Calculated properties

Crystal; System; Method; Remark; Excess stress per surface in the direction of the 5.04 Å cell edge (positive values tensile) [N/m]; Excess stress per surface transverse to the 5.04 Å cell edge (positive values tensile) [N/m]; Magnitude of the excess stress σ_xy per face (x along the 5.04 Å cell edge) [N/m]
substrate-free Hf₀.₅Zr₀.₅O₂ film with a thickness of 8 cation layers, cut parallel to the (101) plane of the polar Pca21 crystal; polar axis c, Hf and Zr in alternate planes, with 1 × (O²⁻ added on the positive face and O²⁻ taken off on the negative face) per 37 Å² cell; r²SCAN+rVV10; "not checked against measurements; includes the effect of the field from its faces' net charge; it may have no barrier to the lower form; only metastable"; -0.61; 5.15; 0.91